r2SCAN meta-GGA predicts that Ge$_7$Si$_2$C$_3$ (No. 156) has an average volume per atom of 16.4 A^3/atom.
r2SCAN meta-GGA gives NbNi$_2$ (No. 227) (under biaxial strain of -1.6% in the (001) plane) an average volume per atom of 12.5 A^3/atom.